Simulation summary

CaZn3Se4 in Amm2, orthorhombic / DFT-PBE / volume: 27.7 Å³ per atom